First-principles data

According to r2SCAN meta-GGA, monoclinic Sc3PSe2 in C2/m has an avg. Bader charge (Sc) of 1.64 e, an avg. Bader charge (P) of -2.01 e and an avg. Bader charge (Se) of -1.45 e. At the r2SCAN meta-GGA level, Sc3RhInGa2Ge2 in Amm2 shows an avg. Bader charge (Sc) of 1.52 e, an avg. Bader charge (Rh) of -1.42 e, an avg. Bader charge (In) of -0.05 e, an avg. Bader charge (Ga) of -0.02 e and an avg. Bader charge (Ge) of -1.53 e. According to r²SCAN+rVV10, orthorhombic ScSbTe in Pnma has an avg. Bader charge (Sc) of 1.59 e, an avg. Bader charge (Sb) of -0.55 e and an avg. Bader charge (Te) of -1.05 e. At the r2SCAN meta-GGA level, PuNi3 in R-3m shows an avg. Bader charge (Pu) of 1.12 e and an avg. Bader charge (Ni) of -0.37 e. At the r2SCAN meta-GGA level, NbVP in Pnma shows an avg. Bader charge (Nb) of 0.96 e, an avg. Bader charge (V) of 0.78 e and an avg. Bader charge (P) of -1.74 e. At the r²SCAN+rVV10 level, Fr5PaSe5 in C2/m shows an avg. Bader charge (Fr) of 0.76 e, an avg. Bader charge (Pa) of 2.20 e and an avg. Bader charge (Se) of -1.20 e. At the r2SCAN meta-GGA level, tetragonal Ti2NbAl5 in I4/mmm shows an avg. Bader charge (Ti) of 0.74 e, an avg. Bader charge (Nb) of -0.43 e and an avg. Bader charge (Al) of -0.21 e. At the r²SCAN+U level, trigonal CaInPuBr6 in P-31c shows an avg. Bader charge (Ca) of 1.57 e, an avg. Bader charge (In) of 0.79 e, an avg. Bader charge (Pu) of 1.95 e and an avg. Bader charge (Br) of -0.72 e. At the r2SCAN meta-GGA level, orthorhombic LaY14In in Amm2 shows an avg. Bader charge (La) of -0.08 e, an avg. Bader charge (Y) of 0.16 e and an avg. Bader charge (In) of -2.19 e. At the r2SCAN meta-GGA level, monoclinic CaY2Zr3N6 in C2/m shows an avg. Bader charge (Ca) of 1.38 e, an avg. Bader charge (Y) of 1.85 e, an avg. Bader charge (Zr) of 2.18 e and an avg. Bader charge (N) of -1.93 e. At the r²SCAN+rVV10 level, tetragonal Ba(O2)5 in P4/mmm shows an avg. Bader charge (Ba) of 1.72 e and an avg. Bader charge (O) of -0.17 e. At the r2SCAN meta-GGA level, hexagonal Y2O2S in P-3m1 shows an avg. Bader charge (Y) of 2.16 e, an avg. Bader charge (O) of -1.44 e and an avg. Bader charge (S) of -1.44 e. According to r2SCAN meta-GGA, tetragonal InAlF4 in P4/mmm has an avg. Bader charge (In) of 0.94 e, an avg. Bader charge (Al) of 2.65 e and an avg. Bader charge (F) of -0.90 e. At the r²SCAN+rVV10 level, hexagonal W2MoTe2Se4 in P-6m2 shows an avg. Bader charge (W) of 1.20 e, an avg. Bader charge (Mo) of 0.62 e, an avg. Bader charge (Te) of -0.30 e and an avg. Bader charge (Se) of -0.60 e. According to r2SCAN meta-GGA, monoclinic NaGeSbO5 in C2/c has an avg. Bader charge (Na) of 0.90 e, an avg. Bader charge (Ge) of 2.50 e, an avg. Bader charge (Sb) of 3.16 e and an avg. Bader charge (O) of -1.31 e. At the r2SCAN meta-GGA level, tetragonal SrNiRhSn2 in P4/nmm shows an avg. Bader charge (Sr) of 1.39 e, an avg. Bader charge (Ni) of -0.65 e, an avg. Bader charge (Rh) of -0.78 e and an avg. Bader charge (Sn) of 0.02 e. According to r2SCAN meta-GGA, rhombohedral Nb3Sb(PO4)6 in R3 has an avg. Bader charge (Nb) of 3.02 e, an avg. Bader charge (Sb) of 2.27 e, an avg. Bader charge (P) of 3.90 e and an avg. Bader charge (O) of -1.45 e. According to r2SCAN meta-GGA, orthorhombic Hf2Ir5Sn in Pbam has an avg. Bader charge (Hf) of 1.88 e, an avg. Bader charge (Ir) of -0.89 e and an avg. Bader charge (Sn) of 0.67 e. At the r2SCAN meta-GGA level, orthorhombic HfRhSi in Pnma shows an avg. Bader charge (Hf) of 1.68 e, an avg. Bader charge (Rh) of -1.27 e and an avg. Bader charge (Si) of -0.41 e. According to r2SCAN meta-GGA, monoclinic Ba2CaWO6 in C2/m has an avg. Bader charge (Ba) of 1.60 e, an avg. Bader charge (Ca) of 1.57 e, an avg. Bader charge (W) of 3.13 e and an avg. Bader charge (O) of -1.32 e. According to r²SCAN+rVV10, triclinic C13H13N3O2S in P-1 has an avg. Bader charge (C) of 0.39 e, an avg. Bader charge (H) of 0.07 e, an avg. Bader charge (O) of -1.20 e, an avg. Bader charge (N) of -1.28 e and an avg. Bader charge (S) of 0.16 e. According to r2SCAN meta-GGA, tetragonal CuPN2 in I-42d has an avg. Bader charge (Cu) of 0.65 e, an avg. Bader charge (P) of 3.58 e and an avg. Bader charge (N) of -2.11 e. At the r2SCAN meta-GGA level, tetragonal GaTi8N4 in I4/m shows an avg. Bader charge (Ga) of -1.30 e, an avg. Bader charge (Ti) of 1.14 e and an avg. Bader charge (N) of -1.95 e. According to r2SCAN meta-GGA, orthorhombic Ru2GaB in Cmcm has an avg. Bader charge (Ru) of -0.21 e, an avg. Bader charge (Ga) of 0.55 e and an avg. Bader charge (B) of -0.12 e.